{"formula": "O₆SnTi₂", "sg": "P3̄1m, no. 162", "xc": "HSE06", "calculated direct gap Eg^dir [eV]": 3.96}
{"formula": "Zr4C3N", "sg": "R-3m", "xc": "r2SCAN", "ρph(300 K) along the best-conducting direction (r2SCAN) [uOhm cm]": 11.76}
{"formula": "GePtSm", "sg": "Pnma, no. 62", "xc": "r2SCAN", "unscreened plasma frequency ωp from the r²SCAN functional [eV]": 3.79, "electrical resistivity of a square nanowire 8 nm wide at 300 K (r2SCAN) [uOhm cm]": 46.7, "phonon-limited resistivity at 77 K from the Ziman formula (r2SCAN) [uOhm cm]": 10.42, "r2SCAN Drude scattering time τ at 300 K [fs]": 6.7, "r2SCAN relative temperature coefficient of the electron-phonon resistivity, d(ln ρ)/dT, at 300 K [% per K]": 0.345, "ρ_max/ρ_min over crystal directions": 2.04}
{"formula": "La₄O₉Sb₂", "sg": "P1, no. 1", "xc": "r²SCANh", "calculated direct gap Eg^dir [eV]": 3.67, "calculated Eg^SOC [eV]": 3.41, "calculated density [g/cc]": 5.21, "ΔE vs. competing phases [meV atom⁻¹]": 159}
{"formula": "RuTa₂", "sg": "I4/mmm, no. 139", "xc": "r2SCAN", "maximum on-site magnetic moment [μB]": 0.23, "saturation magnetisation μ_0M_s [T]": 0.05, "abs(P(EF)) [%]": 42, "FM stabilisation energy against the most favourable competing order [meV per magnetic atom]": 6}
{"formula": "As₃Ni₂Ti₄", "sg": "Amm2, no. 38", "xc": "r²SCAN+rVV10", "average volume per atom [Å3/atom]": 14.2}
{"formula": "ordered Mg₀.₅Hg₀.₅Se", "sg": "I4̄2d, no. 122", "xc": "evGW0", "calculated bandgap [eV]": 2.12}
{"formula": "BaGa₂S₆Si", "sg": "P1, no. 1", "xc": "r²SCAN+rVV10", "magnetic moment per atom [μ_B/atom]": 0.00}
{"formula": "half-Heusler LuNiSb", "case": "temperature: 300, mass of: Ni, mass: 28.0", "xc": "Boltzmann equation in r²SCAN, with Ni's mass set to 28", "relative coherence contribution to the lattice thermal conductivity at 300 K (BTE, r2SCAN, one element's mass changed) [%]": 0.24, "4-phonon to total scattering rate ratio τ_4ph⁻¹/τ_tot⁻¹ for heat-carrying modes with one element's mass rescaled (phonon BTE, r2SCAN, 300 K) [%]": 6.4, "phonon MFP at 50% κL accumulation at 300 K from the r2SCAN BTE with the atomic mass of one element modified [nm]": 108.9, "BTE-calculated LTC along the a axis at 300 K using r2SCAN with one element assigned a different mass [W/(m K)]": 18.91, "b-direction κph at 300 K from the Peierls–Boltzmann equation at the r²SCAN level, with one element assigned a different atomic mass [W/(m K)]": 18.91, "κL along c at 300 K (r2SCAN BTE, mass of one atomic species changed) [W/(m K)]": 18.91}
{"formula": "SnP2Se6", "sg": "R3", "xc": "HSE06 with spin-orbit coupling where it matters, at 300 K", "HSE06 hole DOS mass [m_e]": 2.96}
{"formula": "Ca₇O₂Sb₃", "sg": "I4/mmm, no. 139", "xc": "r2SCAN", "ratio of the second-largest to the largest principal plasma energy": 1, "solar absorption efficiency of a flat surface [%]": 73, "Q_LSP (−ε′/ε″) at 1550 nm": 0.06, "reflectance at 1550 nm [%]": 51, "reflectance difference between polarizations at 1550 nm [points]": 7}
{"formula": "FeMg₃₀NbO₃₂", "sg": "P4/mmm, no. 123", "xc": "r²SCAN+U", "calculated density [g/cc]": 3.82, "ΔE vs. competing phases [meV atom⁻¹]": 70}
{"formula": "Al₂S₂Se", "sg": "I4₁md, no. 109", "xc": "HSE06", "magnetic moment per atom [μ_B/atom]": 0.00}
{"formula": "antifluorite Li₂Se", "xc": "r²SCAN with the gap of HSE06, with independent particles", "film k at 193 nm": 1.31, "thin-film refractive index (n) at λ = 193 nm": 2.99}
{"formula": "α-O₈V₂Zn₃", "expt.": "bulk modulus = 120 GPa (kagome staircase, orthorhombic, XRD under pressure)", "xc": "r²SCAN+rVV10", "B0 [GPa]": 135}
{"formula": "Ga2GeS", "sg": "I-42d", "xc": "Boltzmann equation in r²SCAN", "wave-like tunneling fraction of the lattice thermal conductivity at 300 K from the Boltzmann transport equation with r2SCAN [%]": 2.18, "lattice thermal conductivity anisotropy ratio κ_max/κ_min at 300 K (BTE, r2SCAN)": 1.00, "lowest directional κL at 300 K (r2SCAN, phonon BTE) [W/(m K)]": 9.35, "average relative linewidth ⟨Γ/ω⟩ at 300 K from the r2SCAN phonon Boltzmann equation [%]": 1.60, "lattice thermal conductivity (κxx + κyy + κzz)/3 at 300 K in r2SCAN [W/(m K)]": 9.36}